cubic GaP, Sb dopant on a Ga site, charge -1, spin 1/2, about C3v symmetry, nucleus: P with 3 Ga at 2.32 to 2.35 Å and 1 Sb at 2.59 Å, 2.59 Å from the atom with the most spin, mean of 3 alike by r2SCAN on HSE06 geometries (remark: the isotropic part lacks core polarization) => A$_{iso}$(³¹P) 17.2 MHz, ³¹P anisotropic hyperfine coupling constant b (A∥ = a + 2b) 17.6 MHz
zincblende InP [F-43m], Ge dopant on a P site, charge 0, spin 1/2, about C1 symmetry, nucleus: P with 4 In at 2.55 to 2.58 Å, 4.13 Å from the atom with the most spin by HSE06 (remark: sensitive to the k-mesh; the isotropic part lacks core polarization) => A$_{iso}$(³¹P) 19.8 MHz, ³¹P anisotropic hyperfine coupling constant b (A∥ = a + 2b) 15.7 MHz